Calculated properties

## 4H-silicon carbide, Ta(i) migration, path: the lowest for long-range travel within one plane, charge 0
r2SCAN results
remark: a rival form or path lies close; the supercell may bias an open shell's anisotropy; not checked against measurements
migration barrier at a hydrostatic volumetric strain of -1.5%: 2.056 eV
migration barrier at a hydrostatic volumetric strain of +1.5%: 1.896 eV
migration energy at -2% biaxial strain in the (001) plane: 2.210 eV
migration energy at +2% biaxial strain in the (001) plane: 1.715 eV
lowest migration barrier over all orientations with uniaxial stress along [100] giving -1% strain: 2.021 eV
lowest migration barrier over all orientations with uniaxial stress along [100] giving +1% strain: 1.914 eV